Computed values

Au8S [Immm], optimized from an Immm cell / PET-OMAD-S (machine-learned potential) / formation energy: 0.25 eV per atom
Ga8P5N2Sb [R3m] / PBEsol / formation energy: -0.19 eV per atom